BaSrPbBr<sub>6</sub> (P-31c) / r2SCAN+rVV10 / Br quadrupolar coupling constant C<sub>Q</sub> (absolute value) 74.8 MHz / highest nuclear quadrupole resonance frequency of bromine 43.2 MHz
K<sub>3</sub>SnAs<sub>3</sub> (Cm) / r2SCAN+rVV10 / shortest As–As distance 2.53 Å / Sn–As nearest-neighbor distance 2.65 Å / K–As nearest-neighbor distance 3.32 Å
La<sub>2</sub>RhPd<sub>3</sub>Ga<sub>4</sub> (P-4m2) / DFT (r2SCAN) / V<sub>zz</sub> at the La nucleus 2.07 ×10²¹ V/m² / η<sub>Q</sub>(La) 0.27 / La quadrupolar coupling constant C<sub>Q</sub> (absolute value) 10.3 MHz / highest nuclear quadrupole resonance frequency of lanthanum 2.20 MHz / V<sub>zz</sub> at the Rh nucleus 2.32 ×10²¹ V/m² / η<sub>Q</sub>(Rh) 0.00
Y<sub>3</sub>ZnC (Pm-3m) / DFT (r2SCAN) / Y 4d partial density of states at the Fermi level per eV per Y atom 0.58 / Zn 3d partial density of states at the Fermi level per eV per Zn atom 0.006 / C 2p partial density of states at the Fermi level per eV per C atom 0.038
Ba<sub>2</sub>LaTeO<sub>6</sub> (C2/m) / DFT (r2SCAN) / bare plasma frequency ω<sub>pl</sub> 1.84 eV / root mean square (RMS) electron velocity on the Fermi surface 2.84 ×10⁵ m/s / bulk resistivity × electron mean free path 43.1 ×10⁻¹⁶ Ω m² / minimum plasma frequency 1.84 eV / maximum plasma frequency 1.86 eV / product of bulk resistivity and mean free path (ρ<sub>0λ</sub>) along the optimal axis 42.2 ×10⁻¹⁶ Ω m²
PbEu(OH)<sub>2</sub>Br<sub>2</sub> (Cm) / DFT (r2SCAN) / μ<sub>0M</sub> 0.53 T
Cs<sub>2</sub>KCu<sub>3</sub>P<sub>2</sub> (R-3m) / r2SCAN+rVV10 / K quadrupolar coupling constant C<sub>Q</sub> (absolute value) 2.76 MHz / highest nuclear quadrupole resonance frequency of potassium 1.38 MHz / V<sub>zz</sub> at the Cu nucleus -10.8 ×10²¹ V/m² / η<sub>Q</sub>(Cu) 0.13 / Cu quadrupolar coupling constant C<sub>Q</sub> (absolute value) 57.4 MHz / highest nuclear quadrupole resonance frequency of copper 28.8 MHz
Zr<sub>6</sub>PtZn (I4/mmm) / DFT (r2SCAN) / bulk modulus B<sub>0</sub> 113 GPa